Within DFT-PBEsol, the (11-22) surface plane of HfBeGe in P-6m2 is found to have a surface energy σ of 2.0 J/m².